First-principles data

Within TM, Au substituting for Rh (site 2 of 3) in Sr2MgRh4As3 [C222] (1 in 12) (remark: doubtful: it includes the strain energy of another functional's geometry) is found to have a ΔE_sub of 1.3 eV. Within DFT (PBEsol), HfZr2MoC4 [C2/m, monoclinic] is found to have a B_0 of 269 GPa. Rh on the Co site (6-fold site) in Sc3Co2In4 [P-6, hexagonal] (1/6 substitution) was studied in HSE06 hybrid DFT, where its average DOS within approximately ±0.4 eV of the Fermi level equals 0.328 states/eV per atom, its spin polarization around the Fermi energy equals 0.94 %, its net spin magnetic moment per cell equals 1.319 Bohr magnetons and its largest single-site spin moment (m_max) equals 1.368 Bohr magnetons. ZrPdPtSi2 [I-4m2, tetragonal] was studied in r2SCAN meta-GGA, where its density equals 9.347 g/cm^3, its average distance from each atom to its closest neighbor equals 2.484 Å, its average distance from Pt to its 4 nearest neighbors equals 2.426 Å and its average distance from Pd to its 4 nearest neighbors equals 2.426 Å. Cd3Hg2S4Te [Imm2, orthorhombic] was studied in DFT (PBEsol), where its formation energy per atom equals -0.4 eV atom⁻¹. Within MS-B86bl, a sheet of W2S2SeTe [Cm] (1 layer) (remark: doubtful) is found to have an ionisation energy of 5.3 eV. Within DFT-LDA, Cu on the Rh site in NbRh3 [Pm-3m, cubic] (16.7% Cu-doped) is found to have an average DOS within approximately ±0.4 eV of the Fermi level of 0.567 states/eV per atom. Within v2-sregTM, Ag substituting for Ca in CaWO4 [P2/c] (1 in 4) is found to have a net spin magnetic moment per cell of 0.999 Bohr magnetons and a largest single-site spin moment (m_max) of 0.445 Bohr magnetons. Within HSE06+D3(BJ), a nanosheet of Sn4PtS9Se [Cm, monoclinic] (2-layer slab) is found to have a calculated E_g (direct) of 2.341 eV. Within r2SCAN meta-GGA, YRh2B2C [Fmmm] is found to have an average DOS within approximately ±0.4 eV of the Fermi level of 0.339 states/eV per atom, a Hill shear modulus of 55.98 GPa, a Hill Young's modulus E_H of 154.5 GPa, a ν_H of 0.380, a longitudinal acoustic velocity (polycrystalline average) of 6.240 km s⁻¹ and a transverse sound velocity v_t of the polycrystalline aggregate of 2.746 km s⁻¹. A neutral Sn monovacancy in MgSc2Sn [P4/mmm, tetragonal] (32-site supercell, all Δμ = 0 relative to the elemental phases) was studied in r2SCAN meta-GGA, where its ΔE_f equals 3.7 eV. Within Stillinger-Weber (force field), Zn2SeTe [I-42d, tetragonal] is found to have a Hill shear modulus of 31.97 GPa, a Hill Young's modulus E_H of 83.94 GPa, an elastic constant C11 of 106.5 GPa, an elastic constant C12 of 56.67 GPa, an elastic constant C13 of 59.15 GPa and an elastic constant C33 of 109.4 GPa. Within DFT-LDA, neutral antisite Sb on the In sublattice (site 4 of 6) in In6Al2P7Sb [R3m, rhombohedral] (48-site supercell, all Δμ = 0 relative to the elemental phases) (remark: doubtful: it includes the strain energy of another functional's geometry) is found to have a ΔE_f of 1.2 eV. Within r2SCAN meta-GGA, a (100)-oriented CaZrP surface [P4/nmm, tetragonal] (film 18.5 angstroms in thickness) is found to have a work function Φ of 3.5 eV. A neutral As-on-Sb antisite in La6Sb2AsTe3 [P-1] (36-atom cell, from the pure elements) was studied in HSE06 hybrid DFT (remark: doubtful: it includes the strain energy of another functional's geometry), where its ΔE_f equals -0.6 eV. Ag on the Hg site (site 2 of 4) in Hg8STe7 [Fmm2, orthorhombic] (1/16 substitution) was studied in r2SCAN+rVV10 (remark: doubtful: it includes the strain energy of another functional's geometry), where its ΔE_sub equals 0.5 eV. Ti2PtNiAl2 [P-6m2] was studied in MACE-MPA-0 (machine-learned potential), where its Hill shear modulus equals 52.30 GPa, its Hill Young's modulus E_H equals 139.6 GPa, its elastic constant C11 equals 291.6 GPa, its elastic constant C12 equals 138.0 GPa, its elastic constant C13 equals 93.18 GPa and its elastic constant C33 equals 144.2 GPa. Within r2SCAN meta-GGA, a (101)-oriented Ti5Co4Al surface [P4/mmm, tetragonal] (film 8.5 angstroms in thickness) (remark: doubtful) is found to have a surface formation energy of 2.5 J/m^2. Within PBEsol+U, Pt on the Zn site in zinc metasilicate ilmenite (25% Pt-doped) is found to have a net spin magnetic moment per cell of 2 Bohr magnetons and a largest single-site spin moment (m_max) of 1.093 Bohr magnetons. Neutral antisite Ni on the Ti sublattice in MgTiNi4 [F-43m, cubic] (24-site supercell, all Δμ = 0 relative to the elemental phases) was studied in DFT-LDA (remark: doubtful: it includes the strain energy of another functional's geometry), where its ΔE_f equals 2.2 eV. a (010)-oriented MgAgCl3 surface [P21/m, monoclinic] (film 13.0 angstroms in thickness) was studied in r2SCAN meta-GGA, where its CBM depth below vacuum equals 3.3 eV. Li substituting for Mg in MgGa2Se2Te2 [C2] (1 in 5) was studied in PET-OMat-S (machine-learned potential), where its ΔE_sub equals 0.4 eV. The (010) surface of Rh6CuAl5 [Cmmm] (12.6 Å film) was studied in DFT (PBEsol), where its average DOS within approximately ±0.2 eV of the Fermi level equals 0.470 states/eV per atom. Within HSE06 hybrid DFT, HfCo6Si6 [P6/mmm, hexagonal] is found to have a calculated bandgap of 0.0 eV.